First-principles data

compound  symmetry  method  result
Fe3PtN  Pm-3m  r²SCAN  shortest Fe–N bond length 1.92 Å; shortest Fe–Pt bond length 2.72 Å
Ni2Na2B12O21  C2/c, No. 15  r2SCAN+U  shortest B–O bond length 1.34 Å; shortest Ni–O bond length 1.99 Å; shortest Na–O bond length 2.32 Å